formula & symmetry & system & functional & electron effective mass [m0] \\
\hline
ordered Sb$_2$S$_{0.5}$Se$_{0.5}$Te$_2$ & - & ultrathin sheet, uniaxially strained by -2% along a shortest lattice vector & PBEsol & 0.11 \\
Sr$_2$Ca$_2$AsBiO & I4mm, tetragonal & - & PBEsol & 0.18 \\